Computed values

When ZrTi<sub>3</sub>Ru<sub>4</sub> [Im-3m, no. 229] is calculated with r2SCAN, the ΔH<sub>f</sub> is -0.77 eV/atom.
When KAsTe [R-3m, no. 166] is calculated with the study of doping limits (r²SCAN, against HSE06's band edges), the CBM energy minus n-type Fermi-level pinning energy is -0.08 eV.
When Ti<sub>2</sub>V<sub>5</sub>W<sub>5</sub>Cd<sub>6</sub> [P4mm, no. 99] is calculated with r2SCAN, the average surface energy γ<sub>avg</sub> of the Wulff particle is 1.21 J m-2, the dominant facet family's share of the equilibrium crystal shape (ECS) area is 59 %, the flatness of the Wulff construction is 2.86, the elongation of the crystal's equilibrium form is 1, the equilibrium morphology sphericity is 0.76 and the formation energy E<sub>f</sub> of 5 nm NPs is 0.168 eV/atom.
We ran DD-r²SCANH with spin-orbit coupling on NaYP₂S₆ [C2] and found that its bandgap difference (lowest direct − fundamental, DD-r2SCANH) is 0.02 eV.
When NiMoO(PO<sub>4</sub>)<sub>2</sub> [Pnma, no. 62] is calculated with r²SCAN+U (remark: the magnetic order is undecided), the net magnetization is 0.15 Bohr magnetons per atom.
We ran r2SCAN on Y<sub>2</sub>ScSi<sub>2</sub> [Immm, no. 71] and found that its net magnetization is 0.00 Bohr magnetons per atom.
We ran r²SCAN+rVV10 on a Tl<sub>3</sub>NbS<sub>4</sub>(111) slab [Pnma, no. 62] and found that its surface energy per unit area is 0.26 J m-2.
When Ca4Ge2S3 [R-3m] is calculated with r²SCAN+rVV10, the net magnetization is 0.00 Bohr magnetons per atom.
We ran r2SCAN on Y(AsF<sub>6</sub>)(BF<sub>4</sub>)<sub>2</sub> [P2<sub>1</sub>/m, no. 11] and found that its computed bandgap is 6.28 eV.
We ran r²SCAN+rVV10 on Sr<sub>7</sub>Sn<sub>10</sub>As<sub>12</sub> [P2/m, no. 10] and found that its crystal density is 5.52 g/cm³, its energy above the convex hull of competing phases is 6 meV per atom, its cohesion energy is 3.68 eV/atom and its density of states at the Fermi level is 0.05 per eV per atom.
When AgCuAuTaTe<sub>4</sub> [P-42m, no. 111] is calculated with HSE06, the computed bandgap is 1.42 eV.
We ran r2SCAN on weberite-type La3TaO7 [Cmcm] and found that its ΔH<sub>f</sub> is -3.65 eV/atom.